Simulation summary

hybrid DFT (HSE06) gives the (11-20) surface plane of PtAu<sub>3</sub> (R-3m, #166) (film 8.5 angstroms in thickness) (remark: doubtful) a density of states within about 0.2 eV of the Fermi level of 0.312 states/eV per atom.
DFT (r2SCAN) predicts that the (10-10) surface plane of UPdSn (P6<sub>3</sub>/mmc, #194) (film 8.5 angstroms in thickness) has a density of states within about 0.2 eV of the Fermi level of 0.801 states/eV per atom, a spin polarisation near the Fermi level of 34.76 % and a largest spin moment on one atom of 2.443 μB.
DFT (r2SCAN) gives the (10-10) surface plane of Ti<sub>2</sub>Ge (P-62m, #189) (film 11.9 angstroms in thickness) a density of states within about 0.2 eV of the Fermi level of 0.896 states/eV per atom.
WC predicts that the (10-10) surface plane of YAgSn (P6<sub>3</sub>mc, #186) (film 4.0 angstroms in thickness) has a density of states within about 0.2 eV of the Fermi level of 0.877 states/eV per atom.
SG4 predicts that the (1 1 0) surface plane of ScZrIrAg (F-43m, #216) (film 7.0 angstroms in thickness) has a density of states within about 0.2 eV of the Fermi level of 0.774 states/eV per atom.
hybrid DFT (HSE06) predicts that the (0 1 0) surface plane of CaCu<sub>2</sub>GaGe (Imm2, #44) (film 12.2 angstroms in thickness) has a density of states within about 0.2 eV of the Fermi level of 0.380 states/eV per atom.
r2SCAN+rVV10 gives the (11-20) surface plane of Ir<sub>3</sub>Pt (R-3m, #166) (film 4.1 angstroms in thickness) a density of states within about 0.2 eV of the Fermi level of 1.933 states/eV per atom.
DFT (PBEsol) predicts that a (101)-oriented film of TaAu (around 8 Å thick, {221} surface in the parent cubic setting) has a density of states within about 0.2 eV of the Fermi level of 0.652 states/eV per atom.